Calculated properties

orthorhombic ordered Sr$_{0.5}$Ca$_{0.5}$RuP (Imma, #74) by r²SCAN+SOC (remark: doubtful: it includes the strain energy of another functional's geometry) → energy of mixing ΔE$_{mix}$ (reference states: SrRuP and CaRuP, both in space group P4/nmm) -0.101 meV atom⁻¹